Crystal; Symmetry; Case; Method; Remark; Result
CaZrO3 in its perovskite form; -; film orientation (001), biaxial strain 0%, space group Pnma (No. 62); r2SCAN+rVV10; not checked against measurements; "effective coordination number (ECN) of zirconium 6; maximum displacement of zirconium atoms from their ideal sites 0.00 angstrom; maximum displacement of oxygen atoms from their ideal sites 0.65 angstrom"
non-crystalline InGaZnO4; -; "O atom (bonded to 1 In and 2 Ga; 2.88 Å from the defect) at an O vacancy holding one H (charge -1; as H on metal; the missing O was bonded to 1 Ga and 3 Zn; nearest metals Zn at 1.8 Å, Zn at 1.9 Å, Zn at 2.0 Å, Ga at 3.0 Å and In at 3.3 Å)"; r²SCAN; "not checked against measurements; a learned potential made the glass; it may ionize in a larger cell; metals trap two of the electrons, and in HSE06 such forms are almost never as stable as charge +1; without the cell's charged background, about 0.2 eV higher per unit of positive charge; with the core hole its sign may differ"; "initial-state O 1s core-level binding energy shift relative to the O average in the defect-free film -0.20 eV; initial-state O 1s core-level binding energy shift relative to the same atom in the defect-free structure 0.09 eV"
dissociation of AsH2(CF3) into AsH(CF3) and H in the gas phase; -; -; B2GP-PLYP-D3(BJ)//ωB97X-D3(BJ); not checked against measurements; bond dissociation energy D_0 3.05 eV
diamond cubic Si; Fd-3m; interstitial Zr (Zr_i), charge +1, spin 3/2, about Td symmetry, nucleus: Zr with 10 Si at 2.52 to 2.81 Å, part of the defect and with the most spin; r2SCAN on HSE06 geometries; "hardly checked against measurements for such a metal; the orbital term is left out, and may be large; the isotropic part lacks core polarization; in a test radical the isotropic part was over 25% off the all-electron value"; b(⁹¹Zr) (axial hf coupling, A∥ = a + 2b) 0.00 MHz
m-HfO2; -; interstitial Mo (Mo_i), charge -1, spin 1/2, about C1 symmetry, nucleus: Mo with 5 O at 2.12 to 2.36 Å and 3 Hf at 2.53 to 2.82 Å, part of the defect and with the most spin; HSE; not checked against measurements; "eQV_zz/h for ⁹⁵Mo 4.56 MHz; nuclear quadrupole coupling asymmetry η 0.49"
β-Ga2O3; C2/m; interstitial C, charge +2, C1 symmetry, local vibrational mode: the 3rd highest of 3; HSE06 at r2SCAN's lattice; "its lab check passed, but had no case like this; may lie within the host's longitudinal optical band"; harmonic wavenumber 841 cm⁻¹
electron-impact cracking of TaFCl4 gas to TaFCl3⁺ + Cl + 2e⁻; -; -; ωB97M-V//ωB97X-D3(BJ); not checked against measurements; 0 K thermochemical threshold energy 11.08 eV
Y,Gd-codoped polar orthorhombic (Pca2_1) ZrO2 with Y on 6.25% and Gd on 6.25% of the cation sites and compensating vacancies on 3.12% of the O sites; -; fully relaxed (zero stress), one Zr28Y2Gd2O62 SQS realization, single ferroelectric domain, Voigt axes 1 ∥ long lattice vector and 3 ∥ P counted from fluorite; LDA; "not checked against measurements; a more distorted form of the stress-free polar phase is lower"; "33 component of the piezoelectric strain tensor d -3.7 pm/V; 31 component of the piezoelectric strain tensor d 13.2 pm/V; 32 component of the piezoelectric strain tensor d -6.6 pm/V; 15 component of the piezoelectric strain tensor d 3.1 pm/V; 24 component of the piezoelectric strain tensor d 15.1 pm/V; clamped-film piezoelectric coefficient d33,f along c -1.74 pm/V"
the gas-phase dissociative ionization e⁻ + In(SiMe3)Cl2 → InCl2⁺ + SiMe3 + 2 e⁻; -; -; B2GP-PLYP-D3(BJ)//ωB97X-D3(BJ); not checked against measurements; 0 K thermochemical threshold energy 11.02 eV
bare TiN(100) surface; -; full inhibitor layer of hexamethyldisilazane (bound by SiMe3(NHSiMe3) → Si2C6H18N* + ½ H2), surface cell area 1.78 nm², 1.7 molecules nm⁻²; r2SCAN+rVV10; its electronic state is in doubt; work function 3.10 eV
glassy phosphosilicate network of composition Si32P4O74 with 0.125 P atoms per Si; -; one triplet O2 molecule, one cell's permeation bottleneck, inside a 9 Si/1 P/10 O ring, center 2.18 Å from the nearest original glass atom position, tightest contact 2.55 Å from O to O; r2SCAN+rVV10; "the glass is a bond-switching model; the search can miss sites where the gas takes an electron or reacts"; "length of the activated jump 5.9 angstrom; max net atomic shift over the hop (glass atoms only) 0.1 angstrom; E_TS − E(shallower site) for that single hop at coarser settings 0.62 eV; saddle-point energy of that single hop relative to its lower-energy endpoint (lower-precision settings) 0.82 eV"
RuO(OH)(a) → RuO(a) + OH(a) on the ruthenium (0001) surface; -; -; harmonic transition-state theory on RPBE//rev-vdW-DF2; -; "log10 of the forward rate constant in s⁻¹ at 200 °C 5.1; log10 of the forward rate constant in s⁻¹ at 300 °C 6.5; log10 of the forward rate constant in s⁻¹ at 400 °C 7.4; log10(k_rev/s⁻¹) at 300 °C, per site at unit coverages 6.8"
a Si dangling bond (backed by two N and one O) with As in place of the Si near the interface of SiO2 on Si3N4; -; 0.7 Å into the amorphous Si3N4 from interface 2; HSE; "one site in one model; the glass itself may hold the carrier; this method missed its lab check"; thermodynamic charge-state transition energy (-1/-2) measured from the valence band top of amorphous Si3N4 3.58 eV
the transition state of the gas-phase abstraction Ti(N(CH3)2)4 + H → Ti(CH3NCH2)(N(CH3)2)3 + H2; -; doublet path; ωB97X-D3(BJ); -; "unsigned imaginary frequency ν_i 1071 cm⁻¹; Hirshfeld partial charge summed over the first reactant's atoms 0.07 e; sum of atomic spin populations over the first reactant 0.47"
isolated neutral O–Ca atom pair; -; lowest electronic state found, unrestricted calculation; scalar-relativistic r2SCAN; -; "spin-squared expectation value ⟨S²⟩ at 1.4 Å 0.00; spin-squared expectation value ⟨S²⟩ at 1.5 Å 0.00"
P42/nmc-phase Hf0.75Zr0.25O2 whose cation sites are 3.12% Sr and whose O sites are 1.56% vacant, the vacancies compensating the dopant; -; zero stress, one Hf23Zr8SrO63 special quasirandom structure (SQS); GGA-PBEsol; "the same calculation in r2SCAN+rVV10 missed its lab check; the tetragonal cell is distorted, and is tetragonal only on average; linear only in small fields"; "one third of the trace of the static dielectric tensor at fixed strain 32.4; lowest eigenvalue of the clamped static dielectric tensor 28.3; intermediate principal static dielectric constant at constant strain 30.5; maximum principal value of the clamped static dielectric tensor (constant strain) 38.3"
Co; P63/mmc; (0001) cleavage through a layer of substitutional Y on Co sites, Y coverage 4.78 atoms nm⁻² or 1 per 4 primitive 1×1 cells, no net cell charge, cleavage through a 1.98 Å interlayer gap; r2SCAN on rescaled PBEsol geometries; not checked against measurements; energy per unit cross-sectional area to cleave into two relaxed surfaces 1.924 J/m²
AlSb; F-43m; Sn substituting for Al (SnAl), defect charge of +1; r²SCAN; -; "Sn-Sb bond length (4 nearest Sb atoms) 2.82 angstrom; force constant k of the Sn–Sb stretch (4 nearest Sb atoms) 5.4 eV/Å²"
Al3Ir; P63/mmc; randomly placed Ir vacancies, 6.2 per 100 lattice sites, or 25% of the Ir sites; GGA-PBEsol; "the perfect host distorts too; many defects may have changed form on relaxing"; "d_min(Ir–Ir) 3.98 angstrom; minimum Ir–Al nearest-neighbor distance 2.40 angstrom; d_min(Al–Al) 2.51 angstrom"
w-AlN; -; interstitial Fe (Fe_i), atoms exchanged with reservoirs of the pure elements; HSE; "a lower state may be missing; a hybrid suits this metal reservoir poorly; not checked against measurements"; "formation energy (E_F = E_g/2) 5.30 eV; most stable charge state with the Fermi level at midgap 1 e; E_f(q = +3, E_F = E_VBM) 0.25 eV; E_f(q = +2, E_F = E_VBM) 0.46 eV; E_f(q = +1, E_F = E_VBM) 2.50 eV; E_f(q = 0, E_F = E_VBM) 6.55 eV"
sapphire (Al2O3); -; Al vacancy (VAl), overall spin moment 2 μB when the defect charge is -1, 1 μB when it is -2, metastable arrangement when it is -1; HISS; "from an extrapolated curve; such barriers missed their lab check, and real ones can be far lower"; classical hole-capture energy barrier from the crossing of the configuration-coordinate curves, initial charge -2 0.07 eV
reaction Cu(hfac)(vtms)* → Cu(vtms)* + hfac* on Al-terminated θ-CuAl2(001); -; hfac: hexafluoroacetylacetonate, vtms: vinyltrimethylsilane, SiC5H12; harmonic transition-state theory on rev-vdW-DF2; "this method missed its lab check on barriers; the surface itself rearranges; the barrier may be too low, as DFT didn't follow the whole path; it probably has a faster way to split"; log10(k_rev/s⁻¹) at 300 °C, per site at unit coverages 2.4
polar dissociation of an isolated BCl2(O2CH) molecule to BCl2⁺ and O2CH⁻ by electron impact; -; -; ωB97M-V//ωB97X-D3(BJ); not checked against measurements; 0 K thermochemical threshold energy 9.41 eV
amorphous In-Ga-Zn oxide (In:Ga:Zn = 1:4:1); -; "O atom (bonded to 1 In, 1 Ga and 1 Zn; 3.44 Å from the defect) at an O vacancy holding one H (charge -1; as H on metal; the missing O was bonded to 1 In and 2 Ga; nearest metals Ga at 1.5 Å, In at 1.6 Å, Ga at 2.3 Å, Ga at 3.3 Å and Zn at 3.6 Å)"; HSE06 on r2SCAN geometries; "such values missed their lab check; a learned potential made the glass; metals trap two of the electrons, and in HSE06 such forms are almost never as stable as charge +1"; oxygen-17 quadrupolar coupling C_Q 4.06 MHz